DFT results

## ordered TiGe$_{0.5}$Si$_{0.5}$ (space group #11), (100) facet, terminated by Ti over Ge
r2SCAN meta-GGA results
work function: 3.9 eV

## Zn$_{3}$BeO$_{4}$ (space group #31), (110) facet, terminated by BeO over ZnO, from the bulk band edges
HSE06 hybrid DFT results
conduction band minimum below the vacuum level: 3.9 eV